DFT results

Q: What does GGA-PBEsol give for wurtzite MgTe?
A: The polycrystalline shear modulus in the Voigt-Reuss-Hill approximation is 11.14 GPa, the VRH-averaged elastic modulus E is 30.32 GPa, the C11 is 52.42 GPa, the C12 is 30.73 GPa and the C13 is 26.32 GPa.

Task: estimate the GGA-PBE result for the Ir-Cu-Ni-Al compound IrCu2NiAl4 (No. 25) (lattice parameters set to IrPt2NiAl4 values).
Answer: density of states within about 0.2 eV of the Fermi energy 0.333 states/eV per atom

Q: What does PET-OMAD-S (machine-learned potential) give for calcium gallium antimonide (Ca2GaSb) (No. 38)?
A: The E_f is -0.74 eV atom⁻¹.

Q: What does optB88-vdW give for CdMnSSe (No. 8)?
A: The volume per atom is 25.7 A^3/atom.

Task: estimate the GGA-PBEsol result for InGa2As2Sb (No. 44).
Answer: lowest zone-centre optic mode frequency (negative when imaginary) 43.41 cm-1

Task: estimate the GGA-PBE result for Zn5SSe3Te (No. 44).
Answer: volume per atom 24.0 A^3/atom

Task: estimate the PET-OMat-S (machine-learned potential) result for zinc-blende ZnS (F-43m) (+2.4% uniaxial strain along [111], other dimensions held).
Answer: energy difference ΔE with respect to the unstrained lattice 4.652 meV/atom and uniaxial stress (+ tensile, − compressive) 3.045 GPa

Task: estimate the GGA-PBE result for cobalt nickel silicide (Co4NiSi10) (No. 139).
Answer: density of states within about 0.4 eV of the Fermi energy 0.278 states/eV per atom

Task: estimate the revTPSS result for the Au-Ga-Sn compound Au3Ga3Sn2 (No. 25).
Answer: density of states within about 0.2 eV of the Fermi energy 0.472 states/eV per atom

Q: What does r2SCAN+D3(BJ) give for tungsten titanium molybdenum selenide (W2TiMoSe8) (No. 25) (+1% isotropic strain within the (010) plane)?
A: The density of states within about 0.4 eV of the Fermi energy is 0.246 states/eV per atom, the energy difference ΔE with respect to the unstrained lattice is 2.554 meV/atom and the direction-averaged in-plane stress σip (positive for tension) is 2.089 GPa.

Q: What does MACE-MPA-0 (machine-learned potential) give for SbPbPO6 (No. 149)?
A: The polycrystalline shear modulus in the Voigt-Reuss-Hill approximation is 51.46 GPa, the VRH-averaged elastic modulus E is 133.0 GPa, the C11 is 244.9 GPa, the C12 is 110.1 GPa, the C13 is 47.62 GPa and the C33 is 131.8 GPa.

Q: What does GGA-PBEsol give for zincblende GaN (at a pressure of 2 GPa)?
A: The computed band-gap energy is 1.79 eV.
Measurements on GaN (cubic, F-43m) at ambient pressure find a band gap of 3.3 eV.